DFT results

At the r2SCAN+rVV10 level, CdZn4Te5 (P3m1) (at 300 K) shows a frequency below which phonons contribute 50% of κ_L in 100 nm grains of 49 cm⁻¹ and a frequency below which phonons contribute 90% of κ_L in 100 nm grains of 96 cm⁻¹.
According to r2SCAN, Ag2Ba5F12 (C2/m) (remark: has imaginary modes; without LO-TO splitting) has a top zone-centre optical mode of 357 cm⁻¹.